* MoP (molybdenum phosphide) (P$\bar{6}$m2, hexagonal), unsupported (10$\bar{1}$0) film with a thickness of 1.12 nm, made, 8 atomic layers, unlike faces with the top one P-terminated, with 9.7 Cl atoms/nm² adsorbed in an ordered layer on the top face, 300 K, current along [1-210]: r²SCAN (remark: not checked against measurements; the adsorbed atoms are so close that they probably repel and overlap) ballistic conductance per width 7.54 G₀/nm, ballistic conductance per cross-sectional area 0.521 ×10¹⁵ S/m², ratio to the bulk's ballistic conductance per area 0.869, ratio to the bulk's conductivity (at the same constant relaxation time) 0.593, ratio to the clean film's ballistic conductance (along the same crystal direction) 0.941
* Al3Sc, A step (close-packed, with a square microfacet) on the (111) surface, L12 structure, unreconstructed, one layer high, from the vicinal (223) surface with terraces 11.6 Å wide, lowest-energy edge termination in PBEsol at midway chemical potentials, whose least coordinated atom is Sc with 7 neighbours, with 0.33 more Sc atoms per period than the crystal and its terraces would have, for the Sc atom with 7 neighbours within 3.46 Å: PBEsol outward displacement from the bulk site (normal to the vicinal surface) -0.03 Å, mean change in its bond lengths from the bulk -0.4 %, centre of its occupied d states (relative to the Fermi level) -1.24 eV
* reaction Mo((CH3)3CN)2(N(CH3)2)(NH)* + H* → Mo((CH3)3CN)2(NH)* + HN(CH3)2* on Mo/N-terminated β-Mo2N(001): harmonic transition-state theory on RPBE//rev-vdW-DF2 (remark: the program warned about an electronic state; the saddle is only one stage's, and another may be higher; DFT didn't follow the whole path) log10 of the forward rate constant in s⁻¹ (200 °C, per site at unit coverages) -4.8, log10 of the forward rate constant in s⁻¹ (300 °C, per site at unit coverages) -1.7, log10 of the forward rate constant in s⁻¹ (400 °C, per site at unit coverages) 0.5, log10 of the backward rate constant in s⁻¹ (300 °C, per site at unit coverages) -2.7
* single Ru atom adsorbed on a pseudomorphic Nb bilayer on Ta(110): RPBE (remark: the same calculation in r2SCAN+rVV10 missed its lab check on metal adatoms; the added element's arrangement is assumed) adsorption energy from the free atom (negative if bound) -5.786 eV
* TiN(111), with a full layer of O in the places of the next N, and H on one O in three, C atom (bonded to 2 C and O) of intact adsorbed hexafluoroacetylacetone (enol), coverage 1.08 per nm²: r2SCAN+rVV10 (remark: an idealized termination; a bond of the surface opens) shortest bond length C-C 1.34 Å, longest bond length C-C 1.50 Å, bond length C-O 1.36 Å, height above the adsorbate-free surface's top heavy atom 2.9 Å
* α-cristobalite SiO2(101) with 4.9 single silanols per nm², reaction O-MoCl4* + H2O → O-MoCl3(OH)* + HCl (co-reactant's ligand exchange; following O-H* + MoCl5 → O-MoCl4* + HCl; the grafted Mo is bonded to one O of the surface), 1.63 nm² cell: rev-vdW-DF2//r2SCAN+rVV10 (remark: not checked against measurements) adsorption energy before reaction (negative if bound) -0.98 eV, reaction energy (from the separated reactants to the separated products) 0.20 eV, reaction energy (from the separated reactants to the separated products, at the best site found) 0.03 eV, reaction energy (from the separated reactants to the adsorbed products, before desorption) -0.26 eV, desorption energy of the gaseous product 0.46 eV
* the reaction Ru(cymene)(chd)* → Ru(cyclo[CH2CHCHCHCHCH])(cymene)* + H* on Ru(0001), chd: 1,3-cyclohexadiene, cymene: p-cymene: RPBE//rev-vdW-DF2 (remark: this method puts whole depositions too far uphill) reaction energy (each species adsorbed separately) -1.21 eV
* InGaZnO4 (P2/m), vacancy of Zn next to interstitial H, with its cations ordered, net spin 1 μB at charge 0 and 0 μB at charge -1: HSE06 (remark: one charge is never the lowest (negative U); such energies were too low in their lab check) vertical emission energy if radiative (electron capture at charge 0) 0.76 eV, vertical photoionization energy (hole release from charge 0) 2.26 eV
* gas-phase ion-pair formation e⁻ + CF3CF=CH2 → CF3⁻ + CH2=CF⁺ + e⁻, parent molecule: 2,3,3,3-tetrafluoropropene: PBE0-D3(BJ)//ωB97X-D3(BJ) (remark: not checked against measurements) thermochemical threshold energy at 0 K 11.72 eV
* gas-phase dissociative electron attachment e⁻ + Ge(OH)(dmamp) → Ge(dmamp)⁻ (rearranged) + OH, dmamp: 1-dimethylamino-2-methyl-2-propoxo: r2SCAN-D4//ωB97X-D3(BJ) (remark: not checked against measurements) thermochemical threshold energy at 0 K 4.06 eV
* wurtzite CdSe (P63mc), interstitial Cr: r2SCAN+rVV10 Bader charge of the Cr atom (defect charge +2) 1.13 e, Bader charge of the Cr atom (defect charge +1) 0.83 e
* rutile polymorph of TiO$_{2}$, (101) film strained 50% of the way to the lattice of WO2, space group P1, the ideal rutile cell's axes: PBEsol (remark: not checked against measurements; undoped rutile TiO2 comes out much too soft) mean polar displacement of Ti along a 0.001 Å, mean polar displacement of Ti along b 0.001 Å, mean polar displacement of Ti along c 0.001 Å, ionic polarization from formal charges 0.3 μC/cm²
* gas-phase dissociative ionization e⁻ + SiF3(StBu) → SiF2(StBu)⁺ + F + 2 e⁻: B2GP-PLYP-D3(BJ)//ωB97X-D3(BJ) (remark: not checked against measurements) thermochemical threshold energy at 0 K 13.91 eV
* bare Co(0001) surface, O atom (in CH3O2S; bonded to S, and to 2 Co of the surface) of reacted MeSO3H (split into CH3O2S (on Co) and OH (on Co)), coverage 1.19 per nm²: RPBE ΔSCF on r2SCAN+rVV10 geometries (remark: its lab check passed, but had no case like this; other products may be lower) core-level O 1s binding energy (from the Fermi level, calibrated to one measured line) 531.03 eV
* non-defect O atom near the interface of a-InGaZnO$_{4}$ with an a-SiO$_{2}$ overlayer (interface model 2), 1.3 Å into the amorphous InGaZnO4 from interface 2, total charge +1, reaction: O-H → H on another O, sought towards the channel's middle: HISS + transition-state theory with a kT/h prefactor (remark: one path at one site in one model; not checked against measurements) log10 of the zero-point-corrected forward rate per second (at 125 °C) -3.8, log10 of the zero-point-corrected forward rate per second (at 400 °C) 3.2, log10 of the zero-point-corrected reverse rate per second (at 125 °C) 9.6, log10 of the zero-point-corrected reverse rate per second (at 400 °C) 11.2
* Ge(111):H, reaction SnCl4(g) + H* → SnCl3* + HCl(g) (exchange with a surface group; the two bonds swap partners) at a surface Ge atom, 1.25 nm² cell: r2SCAN+rVV10 length of the new Sn-Ge bond in the product 2.64 Å
* gaseous Mo(CO)4(CNMe), name: tetracarbonyl(methyl isocyanide)molybdenum: ωB97M-V//ωB97X-D3(BJ) (remark: not checked against measurements; far from the other functionals) adiabatic ionization energy 7.02 eV
* splitting of adsorbed SiBr$_{2}$N(CH$_{3}$)$_{2}$ into adsorbed SiBrN(CH$_{3}$)$_{2}$ and one bromine adatom on the silicon-terminated (210) face of TiSi (axis lengths b < c < a): optB88-vdW//rev-vdW-DF2 (remark: the same calculation in rev-vdW-DF2 missed its lab check) activation barrier from the adsorbed reactant 0.00 eV
* amorphous indium gallium oxide (In:Ga = 1:5 in atomic ratio) with interstitial chlorine, at a site where it rests at charge -1 as a chloride ion, with Cl bonded to Ga at 2.38 Å, Ga at 2.56 Å, Fermi level at the conduction band minimum, against ½Cl2: HSE06 (remark: a learned potential made the glass; not checked against measurements; one site in one model; includes a lasting rearrangement of the glass) formation energy (charge -1) -0.75 eV
* zinc-blende InSb (F-43m), Ti on In's site: r2SCAN+rVV10 Bader charge of the Ti atom (defect charge +1) 1.38 e, Bader charge of the Ti atom (defect charge 0) 1.32 e
* unsupported 6-cation-layer ZrO$_{2}$ ($\bar{1}$11) slab cleaved from the monoclinic P21/c phase, bare, doped with 2 Gd for Zr and 1 O vacancy per 44 Å² cell, dopants in the outermost cation layer: one-shot HSE06 on r2SCAN+rVV10 orbitals and geometries (remark: the same calculation in r2SCAN+rVV10 missed its lab check) segregation energy from the film's middle (negative if favorable) -1.045 eV per Gd
* gas-phase reaction Al(CH3)2Cp → Al(CH2)Cp + CH4: RPBE//PBE0-D3(BJ) (remark: the same calculation in ωB97M-V missed its lab check on main-group barriers) activation enthalpy at 298 K (one step) 278.1 kJ/mol
* Mo (molybdenum) (Im$\bar{3}$m, cubic), Fe$_{Mo}$ defect: optB86b-vdW on r2SCAN geometries (remark: not checked against measurements) solution energy (against bulk Fe) 0.61 eV
* alpha-alumina (R$\bar{3}$c, rhombohedral), Fe$_{Al}$ defect, charge +1, spin 1, about C1 symmetry, nucleus: O with 3 Al at 1.88 to 2.01 Å and 1 Fe at 1.92 Å, 1.92 Å from the atom with the most spin: r2SCAN on HSE06 geometries (remark: in a test radical the isotropic part was over 25% off the all-electron value) isotropic ¹⁷O hyperfine coupling a -0.44 MHz, axial ¹⁷O hyperfine coupling b (A∥ = a + 2b) 2.89 MHz
* amorphous In-Ga-Zn oxide (In:Ga:Zn = 3:1:2), O atom (bonded to 4 In at 2.10 to 2.34 Å), defect-free, quenched sample 7: HSE06 on r2SCAN geometries (remark: such values missed their lab check; a learned potential made the glass) quadrupole coupling C_Q of ¹⁷O 1.73 MHz
* gaseous Ta(OEt)5, name: pentaethoxotantalum: ωB97M-V//ωB97X-D3(BJ) change in the cation's energy on relaxing from the neutral's geometry -1.36 eV
* unimolecular decomposition of SnHI(g) to SnH(g) and I(g): PBE0-D3(BJ)//ωB97X-D3(BJ) (remark: not checked against measurements) bond dissociation energy at 0 K 2.75 eV
* F-43m phase of SiGe with In-for-Ge substitution at 6.25% of the Ge positions (doping level 1.5×10²¹ cm⁻³), ordered alloy, periodic array of neutral dopants, at the undoped r2SCAN lattice, no spin-orbit coupling: HSE06 on r2SCAN geometries (remark: not checked against measurements) band velocity relative to the undoped band's (corrected for the array's band folding, at the Fermi surface) 1, spectral weight kept by the unfolded band (at the Fermi surface) 72 %, share of the band on In (at the Fermi surface) 10 %, share of the band on the replaced atom before doping (at the Fermi surface) 3.7 %
* hydroxyl-terminated monoclinic HfO$_{2}$($\bar{1}$11) with 2.3 terminal and 2.3 bridged OH per nm², band of the bend of OH bonded to two Hf (the higher in wavenumber of 2 such; 2 modes per cell) at the reacting site before the step O-H* + MoO2Cl2 → O-MoO2Cl* + HCl, 1.3 nm² cell: r2SCAN+rVV10 (remark: not checked against measurements) infrared intensity (per cell, field normal to the surface) 2.0 km/mol
* RuAl (ruthenium aluminide) (Pm$\bar{3}$m, cubic), O$_{i}$ defect: r²SCAN (remark: not checked against measurements) formation energy relative to that of O's most stable site (extreme Ru-rich limit, where a native defect costs no energy) 0.00 eV, formation energy relative to that of O's most stable site (extreme Al-rich limit, where a native defect costs no energy) 0.00 eV, formation energy relative to that of O's most stable site (chemical potentials midway between their two extremes) 0.00 eV
* otherwise H-terminated Si(001)-(2×1), reaction SiH2* → Si* + H2(g) (elimination from an adsorbed fragment; the group's H leaves with one of its own H atoms) bridging neighbouring atoms of two dimers in one row (Si and Si), 2.36 nm² cell: HSE06-D3(BJ)//r2SCAN+rVV10 (remark: not checked against measurements) reaction energy (to the separated products) 1.34 eV, reaction energy (to the adsorbed products, before desorption) 1.30 eV, desorption energy of the gaseous product 0.04 eV
* reaction CHC(a) → C2(a) + H(a) on RhSi(011) in the MnP structure with Si termination (axes b < a < c): harmonic transition-state theory on RPBE//rev-vdW-DF2 log10 of the forward rate constant in s⁻¹ (200 °C) -5.4, log10 of the forward rate constant in s⁻¹ (300 °C) -2.1, log10 of the forward rate constant in s⁻¹ (400 °C) 0.2, log10 of the backward rate constant in s⁻¹ (300 °C, per site at unit coverages) 4.2